DFT results

Task: estimate the ωB97X-D3(BJ) result for the pre-reactive complex for the protonolysis reaction MoF5 + N2H4 → Mo(NH2NH)F4 + HF in the gas phase (doublet).
Answer: Mo-F bond length (bond that breaks during the reaction) 1.89 Å, Mayer bond order for the molybdenum–fluorine bond that undergoes cleavage in the reaction 0.86, H-N bond length (bond that breaks during the reaction) 1.02 Å, Mayer bond order for the hydrogen–nitrogen bond that undergoes cleavage in the reaction 0.98, molybdenum–nitrogen distance for the bond that the reaction forms 2.23 Å and Mo-N Mayer bond order (bond formed by the reaction) 0.60